Calculated properties

## NH₂NH on the (0001) face of ruthenium precovered by N,N′-dimethylacetamidinate at 3.1 per nm², 1.59 nm² cell, Me-amd: N,N'-dimethylacetamidinate
rev-vdW-DF2 results
shortest N–Ru bond length between adsorbate and surface: 2.11 angstrom
intramolecular N–H bond length of the adsorbed species: 1.03 angstrom
adsorbate N–N bond length: 1.45 angstrom